Simulation summary

r²SCAN run on BeAl2O4 in Fd-3m finished: net moment = 0.00 μB per atom
r²SCAN run on Mg5SiAs2 in R-3m finished: net moment = 0.00 μB per atom
r²SCAN run on NiPtBi2 in Pmma finished: net moment = 0.00 μB per atom
GGA-PBE run on Pt2RhGa in P4/nmm finished: net moment = 0.00 μB per atom
r²SCAN run on SrCa2Ni9 in R-3m finished: net moment = 0.26 μB per atom
r²SCAN run on Ba2ClF3 in P-3m1 finished: net moment = 0.00 μB per atom
r2SCAN+rVV10 run on La2InGe2 in P4/mbm finished: net moment = 0.00 μB per atom
r²SCAN run on Ni4Al3Si5 in R3m finished: net moment = 0.00 μB per atom